Within r2SCAN on r2SCAN+rVV10 geometries, a Si atom (in C2H6Si; bonded to 2 C, and to O of the surface) of the adsorbed product of the step O-SiMe2(NMe2)* + H → O-SiMe2* + HNMe2 (earlier: SiMe2(NMe2)2 binds at O-H and loses NMe2 as HNMe2) on OH-terminated α-cristobalite SiO2(101) bearing 4.9 single Si–OH groups per square nanometer (adsorbed at a surface density of 0.61 × 10¹⁴ per cm²) (remark: the product may have lower forms) is found to have a Q_Bader of Si (ground state) of 2.23 e, a Si Bader charge (core-hole state, incl. hole charge) of 1.82 e, a ground-state local spin moment of Si of 0.25 μ_B, a m_spin at the Si site (core hole present) of 0.35 μ_B and an increase in the adsorbate's Bader electron population with the core hole (an overestimate of the charge transfer) of 0.33.